DFT results

According to MACE-MPA-0 (machine-learned potential), tetragonal HfWO5 in I4mm, No. 107 (at 8 GPa) has a cell volume per atom of 18.3 A^3/atom.